PBEsol on rescaled r²SCAN geometries run on cobalt disilicide (Fm-3m), free-standing (100) nanofilm (thickness 0.71 nm), 5 atomic layers, Si-terminated on both sides, ordered Cl adlayer of 7.1 atoms/nm² on the top surface, T = 300 K, transport along [001] (remark: not checked against measurements) finished: Sharvin conductance per width GSh/W at a Fermi-level offset of -0.2 eV = 7.60 G₀/nm, Sharvin conductance per width GSh/W at a Fermi-level offset of -0.1 eV = 7.05 G₀/nm, Sharvin conductance per width GSh/W at a Fermi-level offset of +0.1 eV = 7.13 G₀/nm, Sharvin conductance per width GSh/W at a Fermi-level offset of +0.2 eV = 7.32 G₀/nm
r2SCAN meta-GGA run on cobalt monosilicide (P213), free-standing (100) nanofilm (thickness 0.66 nm), at 300 K, transport along the less conducting in-plane <100> axis, 12 atomic layers thick, two Co/Si surfaces each cut 1.32 Å above the adjacent Co/Si layer (remark: not checked against measurements; magnetic here, unlike the bulk, perhaps spuriously; functionals differ widely on its moments) finished: Sharvin conductance per width GSh/W at a Fermi-level offset of -0.2 eV = 2.43 G₀/nm, Sharvin conductance per width GSh/W at a Fermi-level offset of -0.1 eV = 2.44 G₀/nm, Sharvin conductance per width GSh/W at a Fermi-level offset of +0.1 eV = 2.35 G₀/nm, Sharvin conductance per width GSh/W at a Fermi-level offset of +0.2 eV = 1.98 G₀/nm
r2SCAN meta-GGA run on iridium (Fm-3m), free-standing (110) nanofilm (thickness 0.68 nm), slab of 5 atomic layers, ordered H adlayer (9.5 atoms/nm²) on the top surface, 300 K, transport along [1-10] (remark: not checked against measurements; magnetic here, unlike the bulk, perhaps spuriously; functionals differ widely on its moments) finished: ballistic electrical conductance per unit transverse length = 14.1 G₀/nm, G_ballistic/A = 1.60 ×10¹⁵ S/m², ballistic conductance per unit area normalised by its bulk value = 0.799, conductivity relative to bulk at the same constant relaxation time = 0.518, G↑/(G↑ + G↓) in the ballistic limit (↑ = majority spin) = 49 %, fraction of the adsorbate-free film's ballistic conductance along the same lattice direction = 1.09
PBEsol on rescaled r²SCAN geometries run on NiAl (Pm-3m), free-standing 3.04 nm thick (110) film, 15 atomic layers, with 8.6 F atoms/nm² adsorbed in an ordered layer on the top face, 300 K, current along [1-10] (remark: not checked against measurements) finished: ballistic electrical conductance per unit transverse length = 33.1 G₀/nm, G_ballistic/A = 0.845 ×10¹⁵ S/m², ballistic conductance per unit area normalised by its bulk value = 0.820, conductivity relative to bulk at the same constant relaxation time = 0.686, fraction of the adsorbate-free film's ballistic conductance along the same lattice direction = 0.931
RPBE on rescaled r²SCAN geometries run on IrAl (Pm-3m), free-standing (110) nanofilm (thickness 0.64 nm), slab of 3 atomic layers, ordered O adlayer (7.9 atoms/nm²) on the top surface, 300 K, transport along [001] (remark: not checked against measurements) finished: ballistic electrical conductance per unit transverse length = 7.21 G₀/nm, G_ballistic/A = 0.869 ×10¹⁵ S/m², ballistic conductance per unit area normalised by its bulk value = 2.52, conductivity relative to bulk at the same constant relaxation time = 2.06, fraction of the adsorbate-free film's ballistic conductance along the same lattice direction = 0.834
PBEsol on rescaled r²SCAN geometries run on PtAl (P213), free-standing (100) nanofilm (thickness 1.71 nm), 14-atomic-layer slab, Al/Pt termination on both sides, each cleaved 0.92 Å above the next Al/Pt layer, in-plane current along the more conductive <100> direction at 300 K (remark: not checked against measurements) finished: ballistic electrical conductance per unit transverse length = 5.38 G₀/nm, G_ballistic/A = 0.245 ×10¹⁵ S/m², ballistic conductance per unit area normalised by its bulk value = 1.17, conductivity relative to bulk at the same constant relaxation time = 1.18
PBEsol on rescaled r²SCAN geometries run on tantalum (Im-3m), free-standing (110) nanofilm (thickness 2.34 nm), 10-layer slab at 300 K, current in the [1-1-1] direction (remark: not checked against measurements) finished: ballistic electrical conductance per unit transverse length = 43.1 G₀/nm, G_ballistic/A = 1.44 ×10¹⁵ S/m², ballistic conductance per unit area normalised by its bulk value = 0.798, conductivity relative to bulk at the same constant relaxation time = 0.638
RPBE on rescaled r²SCAN geometries run on tungsten (Im-3m), free-standing (110) nanofilm (thickness 0.22 nm), 1 monolayer, 300 K, transport along [1-1-1] (remark: not checked against measurements) finished: Sharvin conductance per width GSh/W at a Fermi-level offset of -0.2 eV = 8.99 G₀/nm, Sharvin conductance per width GSh/W at a Fermi-level offset of -0.1 eV = 9.22 G₀/nm, Sharvin conductance per width GSh/W at a Fermi-level offset of +0.1 eV = 9.16 G₀/nm, Sharvin conductance per width GSh/W at a Fermi-level offset of +0.2 eV = 9.26 G₀/nm